Computed values

compound	space group	system	method	surface energy per unit area [J/m²]
Mo2TaW2(110)	P4/nmm	-	r²SCAN	3.26
InOSc2(061)	Cmcm	-	r²SCAN+rVV10	1.41
MgZnO2	I41/amd	(100) surface	r²SCAN	0.97
KZn4P3	Cmcm	(010) surface	r²SCAN	0.36
La2SiO3S2	I4/m	(100) surface	r²SCAN	0.79
stillwellite-type AsBBaO5(11-20)	-	-	r²SCAN	0.57
Ga16In7LaN24(010)	Pm	-	r²SCAN	1.48
AlCa3S8ScSi(001)	P21/c	-	r²SCAN	0.57